orthorhombic Ga5 Sc3 (#62)
functional: r2SCAN+rVV10
formation energy: -0.67 eV per atom

orthorhombic Bi2 S2 Se1 (#62)
functional: r2SCAN+rVV10
formation energy: -0.44 eV per atom